DFT results

| crystal | space group | functional | G_VRH [GPa] | VRH Young's modulus [GPa] | elastic modulus C11 [GPa] | elastic modulus C12 [GPa] | elastic modulus C13 [GPa] | elastic modulus C33 [GPa] |
|---|---|---|---|---|---|---|---|---|
| PbMn2F6 | P-31m | GGA-PBEsol | 20.34 | 55.46 | 102.3 | 64.07 | 57.13 | 68.35 |